Q: What does r2SCAN meta-GGA give for Ge<sub>3</sub>Sn(110) (space group C2/m) (d<sub>slab</sub> = 11.9 Å, hydrogen termination)?
A: The IP is 4.54 eV.

Task: estimate the HSE06@PBE result for a sheet of Sn2SSe.
Answer: IP 4.26 eV

Task: estimate the DFT (PBE) result for the (11-20) surface of RbScO2 (space group P63/mmc) (6.6 Å film).
Answer: IP 3.30 eV

Task: estimate the DFT-LDA result for a sheet of Sb<sub>4</sub>SSe<sub>2</sub>Te<sub>3</sub> (remark: doubtful).
Answer: IP 5.41 eV

Q: What does HSE06 hybrid DFT give for a sheet of Cr<sub>2</sub>AsPS<sub>8</sub>?
A: The IP is 6.73 eV.

Q: What does r2SCAN meta-GGA give for a sheet of CdP<sub>2</sub>SnS<sub>6</sub> (space group R-3) (3-layer)?
A: The IP is 5.75 eV.

Q: What does revTPSS give for GeSnO<sub>4</sub>(100) (space group Cmmm) (13.1 Å thick layer)?
A: The IP is 8.03 eV.

Q: What does DFT (PBEsol) give for the (010) surface of In3GaAlP5 (space group Imm2) (8.1 Å film)?
A: The IP is 5.27 eV.

Task: estimate the vdW-DF-C09 result for a (110) film of BP (about 11 Å thick, with As for the outermost P).
Answer: IP 5.34 eV

Task: estimate the TPSS result for 2H-aluminium nitride(10-10) (5.4 Å thick layer).
Answer: IP 5.67 eV
Measurements on AlN (P63mc) find an ionisation energy of 9.5 eV (air-exposed epitaxial film, unchanged after sputter and anneal, synchrotron ARUPS).

Q: What does HSE06 hybrid DFT give for NaCl-type barium monotelluride(110) (14.7 Å thick layer)?
A: The IP is 4.42 eV.
In the lab, BaTe (cubic, Fm-3m) shows an ionisation energy of 4.8 eV (298 K, photoelectric threshold).

Q: What does DFT-LDA give for a sheet of MnTiI<sub>6</sub> (space group R3) (2-layer)?
A: The IP is 5.67 eV.